Simulation summary

[r2SCAN + SOC] potassium Kurrol's salt (KPO3) (P21/c): bandgap (r2SCAN, SOC included) = 5.88 eV
[r2SCAN + SOC] Sn2O3 (tin sesquioxide) (R-3): bandgap (r2SCAN, SOC included) = 2.72 eV
[r2SCAN + SOC] SbAsO4 (C2/c): bandgap (r2SCAN, SOC included) = 3.15 eV
[r2SCAN + SOC] BiHfSbO6 (P-31c): bandgap (r2SCAN, SOC included) = 2.41 eV
[r2SCAN + SOC] MgSb2Te4 (R-3m): bandgap (r2SCAN, SOC included) = 0.34 eV
[r2SCAN + SOC] CsRbGeO3 (C2/m): bandgap (r2SCAN, SOC included) = 4.06 eV
[r2SCAN + SOC] C4H9NO2 (C2/c): bandgap (r2SCAN, SOC included) = 5.50 eV
[r2SCAN + SOC] Ag2In2SiSe6 (Cc): bandgap (r2SCAN, SOC included) = 0.88 eV [expt.: optical gap 1.72 eV (single crystal, 200 K)]
[r2SCAN + SOC] ordered NaBr0.5Cl0.5O3 (P21): bandgap (r2SCAN, SOC included) = 5.25 eV
[r2SCAN + SOC] BaZnB2O5 (C2): bandgap (r2SCAN, SOC included) = 4.16 eV
[r2SCAN + SOC] CH8BN (Pnma): bandgap (r2SCAN, SOC included) = 6.83 eV
[r2SCAN + SOC] C8H5NO3 (P21/c): bandgap (r2SCAN, SOC included) = 2.04 eV